Ga3NO3 (No. 176), (10-10) in-plane biaxial strain of +2.4%
functional: PET-MAD-S 1.6 (machine-learned potential)
elastic strain energy: 9.962 meV/atom
average in-plane normal stress (+ tensile, − compressive): 5.142 GPa

ordered HgSe0.5Te0.5 (No. 115), -3% uniaxial strain parallel to [001]
functional: revTPSS
elastic strain energy: 1.548 meV/atom
uniaxial normal stress (compression negative): -0.498 GPa

ZrTiO4 (Cm), +0.8% uniaxial strain along [010]
functional: DFT-LDA
elastic strain energy: 0.502 meV/atom
uniaxial normal stress (compression negative): 1.506 GPa

AlZr2NbO8 (No. 82), uniaxially strained by -3% along [001], zero transverse strain
functional: DFT (PBEsol)
elastic strain energy: 11.32 meV/atom
uniaxial normal stress (compression negative): -11.37 GPa

HfZr2VN4 (No. 25), +2.4% uniaxial strain parallel to [010]
functional: PET-OMat-S (machine-learned potential)
elastic strain energy: 8.463 meV/atom
uniaxial normal stress (compression negative): 9.630 GPa

Bi2Te3 (No. 166), (0001) in-plane biaxial strain of +1.6%
functional: r2SCAN+D3(BJ)-ATM+SOC
elastic strain energy: 3.289 meV/atom
average in-plane normal stress (+ tensile, − compressive): 0.927 GPa

ordered W0.5Mo0.5SSe (No. 156), (0001) in-plane biaxial strain of +2.4%
functional: rev-vdW-DF2
elastic strain energy: 16.33 meV/atom
average in-plane normal stress (+ tensile, − compressive): 5.416 GPa

GeSi7 (R3), +3.38% shear strain between [1-100] and [0001]
functional: Tersoff (force field)
elastic strain energy: 2.639 meV/atom
shearing stress: 1.339 GPa

ε-FeSi (P213), +2% biaxial strain in the (111) plane, other dimensions held
functional: DFT (PBEsol)
elastic strain energy: 14.45 meV/atom
average in-plane normal stress (+ tensile, − compressive): 10.44 GPa

ordered Sc0.6Al0.4N (No. 12), +1.5% uniaxial strain parallel to [100]
functional: DFT (PBEsol)
elastic strain energy: 2.943 meV/atom
uniaxial normal stress (compression negative): 6.435 GPa

HfNbTi2O8 (No. 8), +1.6% biaxial strain in (100), no Poisson relaxation
functional: DFT (PBEsol)
elastic strain energy: 8.508 meV/atom
average in-plane normal stress (+ tensile, − compressive): 6.391 GPa

R-Nb2O5 (C2/m), +1% biaxial strain in the (001) plane
functional: DFT (PBE)
remark: doubtful
elastic strain energy: 3.146 meV/atom

Pb2Cd2SnTe5 (No. 160), (0001) in-plane biaxial strain of +0.75%
functional: DFT (PBEsol)
elastic strain energy: 0.623 meV/atom
average in-plane normal stress (+ tensile, − compressive): 0.489 GPa

Ta3VO10 (No. 6), (001) in-plane biaxial strain of -0.8%
functional: SevenNet-l3i5 (machine-learned potential)
elastic strain energy: 1.434 meV/atom
average in-plane normal stress (+ tensile, − compressive): -2.188 GPa

InAlO3 (No. 161), (0001) in-plane biaxial strain of +0.5%
functional: SevenNet-l3i5 (machine-learned potential)
elastic strain energy: 0.710 meV/atom
average in-plane normal stress (+ tensile, − compressive): 2.136 GPa

t-LaNbO4, (001) in-plane biaxial strain of -3%
functional: DFT (PBEsol)
remark: doubtful
elastic strain energy: 21.15 meV/atom

ordered PbSe0.5Te0.5 (No. 166), +2% biaxial strain in (0001), no Poisson relaxation
functional: DFT-LDA
elastic strain energy: 8.487 meV/atom
average in-plane normal stress (+ tensile, − compressive): 2.208 GPa

Ti4C3N (No. 166), -3% biaxial strain in (0001), no Poisson relaxation
functional: GFN1-xTB (tight binding)
elastic strain energy: 34.95 meV/atom
average in-plane normal stress (+ tensile, − compressive): -21.02 GPa

Ruddlesden-Popper Sr2HfO4, uniaxially strained by +2% along [100], zero transverse strain
functional: DFT (PBE)
elastic strain energy: 4.363 meV/atom
uniaxial normal stress (compression negative): 4.620 GPa

2H-CuGaO2 (P63/mmc), -1% biaxial strain in the (0001) plane
functional: r2SCAN meta-GGA
elastic strain energy: 2.158 meV/atom
average in-plane normal stress (+ tensile, − compressive): -3.230 GPa

ordered InAl0.5Ga0.5O3 (No. 8), (001) in-plane biaxial strain of +0.8%
functional: PET-OMAD-S (machine-learned potential)
elastic strain energy: 0.597 meV/atom
average in-plane normal stress (+ tensile, − compressive): 1.025 GPa

palmierite-type Ba3Nb2O8, under +5.4% shear between [0001] and [1-100]
functional: DFT (PBEsol)
elastic strain energy: 3.437 meV/atom
shearing stress: 1.225 GPa

ordered Mg0.5Zn0.5O (No. 156), (0001) in-plane biaxial strain of -3%
functional: SevenNet-l3i5 (machine-learned potential)
elastic strain energy: 14.35 meV/atom
average in-plane normal stress (+ tensile, − compressive): -6.454 GPa

ordered Ga0.5Al0.5P (No. 156), -0.8% uniaxial strain parallel to [0001]
functional: GFN1-xTB (tight binding)
elastic strain energy: 0.591 meV/atom
uniaxial normal stress (compression negative): -1.077 GPa